Computed values

| crystal | symmetry | theory | remark | result |
|---|---|---|---|---|
| MnZr2O6 | C2/m, monoclinic | r2SCAN+U | without scattering by spins | lattice thermal conductivity along a at 300 K by the Boltzmann equation in r2SCAN+U 15.54 W/(m K); lattice thermal conductivity along b at 300 K by the Boltzmann equation in r2SCAN+U 16.74 W/(m K); lattice thermal conductivity along c at 300 K by the Boltzmann equation in r2SCAN+U 12.96 W/(m K); lattice thermal conductivity in its best direction at 300 K by the Boltzmann equation in r2SCAN+U 16.74 W/(m K); mean lattice thermal conductivity with one isotope of each element at 300 K by the Boltzmann equation in r2SCAN+U 14.94 W/(m K) |
| Fe2P2O7 | P21/c, monoclinic | r2SCAN+U | without scattering by spins | lattice thermal conductivity along a at 300 K by the Boltzmann equation in r2SCAN+U 1.59 W/(m K); lattice thermal conductivity along b at 300 K by the Boltzmann equation in r2SCAN+U 2.12 W/(m K); lattice thermal conductivity along c at 300 K by the Boltzmann equation in r2SCAN+U 1.37 W/(m K); lattice thermal conductivity in its best direction at 300 K by the Boltzmann equation in r2SCAN+U 2.12 W/(m K); mean lattice thermal conductivity with one isotope of each element at 300 K by the Boltzmann equation in r2SCAN+U 1.70 W/(m K) |
| liebenbergite (Ni2SiO4) | - | r2SCAN+U | without scattering by spins | lattice thermal conductivity along a at 300 K by the Boltzmann equation in r2SCAN+U 8.70 W/(m K); lattice thermal conductivity along b at 300 K by the Boltzmann equation in r2SCAN+U 12.98 W/(m K); lattice thermal conductivity along c at 300 K by the Boltzmann equation in r2SCAN+U 15.61 W/(m K); lattice thermal conductivity in its best direction at 300 K by the Boltzmann equation in r2SCAN+U 15.61 W/(m K); mean lattice thermal conductivity with one isotope of each element at 300 K by the Boltzmann equation in r2SCAN+U 12.68 W/(m K) |
| Ba2Cu2O5 | Pna21 | r2SCAN+U | - | lattice thermal conductivity along a at 300 K by the Boltzmann equation in r2SCAN+U 2.10 W/(m K); lattice thermal conductivity along b at 300 K by the Boltzmann equation in r2SCAN+U 2.58 W/(m K); lattice thermal conductivity along c at 300 K by the Boltzmann equation in r2SCAN+U 2.28 W/(m K); lattice thermal conductivity in its best direction at 300 K by the Boltzmann equation in r2SCAN+U 2.58 W/(m K); free path beyond which half of the heat is carried at 300 K by the Boltzmann equation in r2SCAN+U 37.3 nm; mean lattice thermal conductivity with one isotope of each element at 300 K by the Boltzmann equation in r2SCAN+U 2.34 W/(m K) |
| Li4Ni3Mn(PO4)4 | Pm, monoclinic | r2SCAN+U | without scattering by spins | lattice thermal conductivity along a at 300 K by the Boltzmann equation in r2SCAN+U 3.84 W/(m K); lattice thermal conductivity along b at 300 K by the Boltzmann equation in r2SCAN+U 4.17 W/(m K); lattice thermal conductivity along c at 300 K by the Boltzmann equation in r2SCAN+U 3.25 W/(m K); lattice thermal conductivity in its best direction at 300 K by the Boltzmann equation in r2SCAN+U 4.17 W/(m K); mean lattice thermal conductivity with one isotope of each element at 300 K by the Boltzmann equation in r2SCAN+U 3.77 W/(m K) |
| CaVSi2O6 | C2/c | r2SCAN+U+rVV10 | without scattering by spins | lattice thermal conductivity along a at 300 K by the Boltzmann equation in r2SCAN+U 8.08 W/(m K); lattice thermal conductivity along b at 300 K by the Boltzmann equation in r2SCAN+U 6.96 W/(m K); lattice thermal conductivity along c at 300 K by the Boltzmann equation in r2SCAN+U 11.47 W/(m K); mean lattice thermal conductivity with one isotope of each element at 300 K by the Boltzmann equation in r2SCAN+U 8.93 W/(m K); lattice thermal conductivity in its best direction at 300 K by the Boltzmann equation in r2SCAN+U 11.61 W/(m K) |
| Rh2TeO6 | Pnnm, orthorhombic | r2SCAN+U | - | lattice thermal conductivity along a at 300 K by the Boltzmann equation in r2SCAN+U 27.79 W/(m K); lattice thermal conductivity along b at 300 K by the Boltzmann equation in r2SCAN+U 33.04 W/(m K); lattice thermal conductivity along c at 300 K by the Boltzmann equation in r2SCAN+U 41.44 W/(m K); lattice thermal conductivity in its best direction at 300 K by the Boltzmann equation in r2SCAN+U 41.44 W/(m K); free path beyond which half of the heat is carried at 300 K by the Boltzmann equation in r2SCAN+U 87.8 nm; mean lattice thermal conductivity with one isotope of each element at 300 K by the Boltzmann equation in r2SCAN+U 34.70 W/(m K) |
| BeGeN2 | Pna21, orthorhombic | r2SCAN+U | - | lattice thermal conductivity along a at 300 K by the Boltzmann equation in r2SCAN+U 65.23 W/(m K); lattice thermal conductivity along b at 300 K by the Boltzmann equation in r2SCAN+U 68.83 W/(m K); lattice thermal conductivity along c at 300 K by the Boltzmann equation in r2SCAN+U 67.67 W/(m K); lattice thermal conductivity in its best direction at 300 K by the Boltzmann equation in r2SCAN+U 68.83 W/(m K); free path beyond which half of the heat is carried at 300 K by the Boltzmann equation in r2SCAN+U 293.8 nm; mean lattice thermal conductivity with one isotope of each element at 300 K by the Boltzmann equation in r2SCAN+U 78.83 W/(m K) |